First-principles data

K2ZnGeO4 (space group I-4), on the lattice of K2CdGeO4 by vdW-DF-C09 => calculated band gap 2.57 eV
LiScC (space group F-43m, No. 216) by PBE0 => calculated band gap 2.37 eV